{"formula": "Ag6SbAsO8", "sg": "P23", "xc": "MACE-MPA-0 (machine-learned potential)", "remark": "doubtful: the cell and its end members may not have kept one structure", "mixing enthalpy with respect to P-43n Ag3AsO4 and P-43n Ag3SbO4 [meV atom⁻¹]": 5.213}